DFT results

Formula & System & Theory & Remark & Result \\
\hline
melt-quenched amorphous InGaZnO4 (quench rate 270 K/ps) & O atom (bonded to 2 Ga and 1 Zn; to 1 In, 1 Ga and 1 Zn without the defect; 2.57 Å from the defect) at an O vacancy holding one H (charge -1; as H on metal; the missing O was bonded to 2 In, 1 Ga and 1 Zn; nearest metals Zn at 1.8 Å, In at 1.8 Å, Ga at 1.9 Å, In at 2.7 Å and Ga at 3.3 Å) & r²SCAN & such values missed their lab check; a learned potential made the glass; it may ionize in a larger cell; metals trap two of the electrons, and in HSE06 such forms are almost never as stable as charge +1; includes a lasting rearrangement of the glass & C_Q(¹⁷O) 4.59 MHz; η (EFG) 0.62 \\
amorphous In-Ga-Zn oxide (In:Ga:Zn = 5:1:6) & O atom (bonded to 1 In, 1 Ga and 1 Zn; to 2 In, 1 Ga and 1 Zn without the defect; 2.53 Å from the defect) at an O vacancy (charge 0; the missing O was bonded to 2 In and 1 Ga; nearest metals Ga at 1.5 Å, In at 1.8 Å, Zn at 3.2 Å, In at 3.3 Å and Zn at 3.4 Å) & r²SCAN & such values missed their lab check; a learned potential made the glass; includes a lasting rearrangement of the glass & C_Q(¹⁷O) 4.63 MHz; η (EFG) 0.35 \\
amorphous Ga2O3 & O atom (bonded to 3 Ga; 3.66 Å from the defect) at an O vacancy (charge 0; the missing O was bonded to 3 Ga; nearest metals Ga at 1.6 Å, Ga at 1.6 Å, Ga at 3.0 Å, Ga at 3.1 Å and Ga at 3.8 Å) & LAK on r²SCAN geometries & such values missed their lab check; a learned potential made the glass & C_Q(¹⁷O) 3.80 MHz \\